Formula & Symmetry & Case & Theory & Remark & Result \\
\hline
InF$_3$(01$\bar{1}$2) surface & - & reaction In(py)* + pyridine(g) → In(py)2* (py = pyridine) at a top In atom (originally bonded to 6 F), 1.17 nm² supercell & RPBE//r²SCAN+rVV10 & not checked against measurements; a state may be metastable; crowded by its periodic images & reaction energy of the ligand's uptake -0.09 eV \\
H$_2$O* → OH* + H* on Ru(10$\bar{1}$5) & - & - & optB88-vdW//rev-vdW-DF2 & not checked against measurements & reaction energy (each species adsorbed separately) -0.84 eV \\
clean Si(001)-(2×1) with a single substitutional Sn in the top layer, at the nearest equivalent site not directly bonded to the reaction site & - & reaction AsH3(g) → AsH2* + H* (dissociative adsorption) at the two atoms of one dimer (bare Si and bare Si), 2.36 nm² supercell & rev-vdW-DF2//r²SCAN+rVV10 & r2SCAN+rVV10 missed its lab check on barriers & transition-state energy (relative to the separated reactants) -0.24 eV; reverse barrier 1.99 eV \\
(101) face of α-cristobalite (SiO$_2$) bearing 4.9 silicon–hydrogen bonds per square nanometer & - & reaction Si-H* + MoOCl4 → Si-(MoOCl4·H)*, lateral cell area 1.63 nm², under 10 Pa of gas & transition-state theory on HSE06-D3(BJ)//r²SCAN+rVV10 & r2SCAN+rVV10 missed its lab check on sticking probabilities; with estimated vibrations & log10 of the rate constant of the reaction from the adsorbed state in s⁻¹ (250 °C) -1.7 \\
clean a-InGaZnO$_4$ slab & - & N atom (bonded to 2 C and Si) of intact adsorbed SiH(NMe2)3, adsorbate coverage of 0.86 per nm² & r²SCAN on r²SCAN+rVV10 geometries & one small patch, and a learned potential made the glass; at best metastable, as a reacted form is lower; a bond of the surface opens & Bader charge of N (ground state) -1.51 e; Bader charge of N (with the core hole, counting its charge) -1.32 e; adsorbate's gain of Bader electrons with the core hole (which overstates the charge transfer) 0.14 \\
(H$_2$)_i in amorphous In–Ga–Zn–O (In:Ga:Zn = 2:1:2) & - & sites beside voids, averaged & DD-PBE0 + transition-state theory with r²SCAN prefactors & a learned potential made the glass; not checked against measurements & log10 of the lowest-barrier hop's rate per second (charge 0, H2 moves to another place, at 100 °C) 2.4; log10 of the lowest-barrier hop's rate per second (charge 0, H2 moves to another place, at 250 °C) 5.3; log10 of the lowest-barrier hop's rate per second (charge 0, H2 moves to another place, at 400 °C) 6.9 \\
Mo & No. 229 & step along the [0$\bar{1}$1] direction, of the type produced by an offcut toward (100), on the (211)-oriented surface, obtained from the unreconstructed stepped (311) surface with single-layer steps and 7.2 Å terraces & r²SCAN+rVV10 on rescaled PBEsol geometries & such dipoles came out smaller than the few measured ones & step dipole moment per period (positive if it lowers the work function) 0.187 D \\
gas-phase dissociation GeEt3⁻ → GeEt2⁻ + C2H5 & - & - & ωB97M-V//ωB97X-D3(BJ) & not checked against measurements & dissociation energy at 0 K 2.63 eV \\
HI adsorbed on Ir(111) & - & - & rev-vdW-DF2 & this method missed its lab check on binding energies; some starts fell apart, so it may be short-lived & harmonic free energy of adsorption at 10 Pa (200 °C) 0.34 eV; harmonic free energy of adsorption at 10 Pa (300 °C) 0.55 eV; harmonic free energy of adsorption at 10 Pa (400 °C) 0.76 eV \\
a free-standing (100) film of 3 cation layers cut from monoclinic (P21/c) HfO2 & - & bare & one-shot HSE06 on r²SCAN+rVV10 orbitals and geometries & not checked against measurements; it may have no barrier to the lower form; only metastable & surface energy (mean of both faces) 2.17 J/m²; energy relative to the bulk monoclinic (P21/c) phase 1228.4 meV per cation \\
KAu$_4$In$_6$ & No. 187 & r2SCAN lattice parameters and atomic positions & LAK & - & mean Fermi velocity 9.51 ×10⁵ m/s \\
fluorite-type NiSi$_2$ & - & diffusion of silicon-site germanium via silicon vacancies, path: the lowest for long-range travel & r2SCAN & not checked against measurements & lowest principal value of the saddle's elastic dipole less the ground state's orientation average (positive if it expands the crystal) 1.7 eV; middle principal value of the saddle's elastic dipole less the ground state's orientation average (positive if it expands the crystal) 2.5 eV; highest principal value of the saddle's elastic dipole less the ground state's orientation average (positive if it expands the crystal) 4.9 eV \\
P21/c Hf$_{0.5}$Zr$_{0.5}$O$_2$ with 6.25% of the cations replaced by Al and 6.25% by Ta & - & -2% biaxial strain relative to the polar phase's (001) plane, lowest-energy orientation for this phase, one Hf$_{14}$Zr$_{14}$Al$_2$Ta$_2$O$_{64}$ SQS cell & PBEsol & not checked against measurements & mean static permittivity (at fixed strain) 19.1; static permittivity normal to the film (at fixed strain, with its long axis along the film's normal and its twofold axis in the film's plane) 16.2; mean optical permittivity 5.16; lowest principal static permittivity (at fixed strain) 15.9; middle principal static permittivity (at fixed strain) 20.5; highest principal static permittivity (at fixed strain) 20.9 \\
amorphous Ga$_2$O$_3$ with one O atom replaced by Cl & - & site: O, original coordination: 3 Ga (1.81, 1.89, 1.90 Å), Fermi level: CBM, reference states: ½Cl$_2$ and ½O$_2$ & HISS & a learned potential made the glass; not checked against measurements; one site in one model & formation energy (charge +1) 3.94 eV \\
Rh2Si & Pnma & off-center O on Rh's site, the 4c Rh site whose nearest neighbor is Si at 2.39 Å & RPBE + defect scattering theory & not checked against measurements & residual resistivity in the dilute limit (averaged over directions) 44.5 μΩ cm per at.% \\
dissociative electron ionisation of isolated BCl(OH$_2$) (products: BCl, H$_2$O⁺, 2 e⁻) & - & - & B2GP-PLYP-D3(BJ)//ωB97X-D3(BJ) & not checked against measurements & thermochemical threshold energy at 0 K 12.59 eV \\